At the PBEsol level, one adsorbed niobium atom at a step with a triangular microfacet (B type) on the (0001) surface of titanium (remark: the adatom is metastable, as it's lower once it enters or rearranges the surface; the program warned about an electronic state) shows a distance to the nearest Ti atom at the step's foot of 2.43 angstrom and an absolute Hirshfeld spin moment at the foot of the step of 0.00 μB.